SCAN run on SiO2 (space group Pna21), +3% biaxial strain in the (001) plane (remark: doubtful) finished: mh* (harmonic average over directions) = 1.764 m_e
DFT (PBEsol) run on face-centered cubic copper finished: K0 = 166 GPa [observed: bulk modulus 140 GPa (293 K, soft)]
DFT (PBEsol) run on MgHfTiO5 (space group Amm2) (remark: doubtful) finished: electron effective mass m* = 2.99 m_e
DFT (r2SCAN) run on cubic cesium tin bromide (space group Pm-3m), +1% (110) biaxial strain, out-of-plane dimension fixed finished: average nearest-neighbor distance = 3.177 Å, distance from cesium to the closest atom in its first coordination shell = 4.131 Å, maximum first-shell bond length around cesium = 4.172 Å
DFT (PBEsol) run on Fe2Pt3PdNi2 (space group Pmm2), -0.8% [001] uniaxial strain finished: mean atomic volume = 13 Å³/atom
bond-order (force field) run on Cd3SeTe2 (space group I-4m2), at 4.5 GPa finished: mean atomic volume = 29 Å³/atom
PET-OMAD-S (machine-learned potential) run on CuRh2N2Cl2 (space group R3m) finished: lowest optical-branch frequency at the BZ center (negative for an imaginary mode) = 82.66 cm^-1
TPSS run on potassium hexahydridoplatinate (space group Fm-3m) (remark: doubtful) finished: mh* (harmonic average over directions) = 2.571 m_e
MEAM (force field) run on MnCoNi (space group P3m1) finished: Hill shear modulus = 69.64 GPa, Hill-averaged Young's modulus = 185.2 GPa, elastic stiffness constant C11 = 291.1 GPa, elastic stiffness constant C12 = 131.8 GPa, elastic stiffness constant C13 = 124.8 GPa, elastic stiffness constant C33 = 291.1 GPa
DFT (PBEsol) run on CrS2, sheet (remark: without LO-TO splitting) finished: highest optical phonon frequency at Γ = 518 cm^-1
PET-OMat-S (machine-learned potential) run on PdHgPb4 (space group I422) (remark: without LO-TO splitting) finished: highest optical phonon frequency at Γ = 129 cm^-1
DFT (PBE) run on MgZrO3 (space group Cm), -3.6% biaxial strain in the (001) plane, other dimensions held (remark: doubtful) finished: electron effective mass m* = 1.39 m_e